Computed values

r2SCAN-L gives Rb2PdO2 [Cmc21, #36] a calculated energy band gap of 1.37 eV.